First-principles data

amorphous Ta₅₀N₃₂O₁₈ with one Ta atom replaced by Ge, mean over sites | PBEsol on r2SCAN geometries (remark: not checked against measurements; a learned potential made the glass; some hops end in hardly any well; sites were chosen for an easy hop of the host's atom) | vacancy exchange barrier with a neighboring Ta vacancy 1.82 eV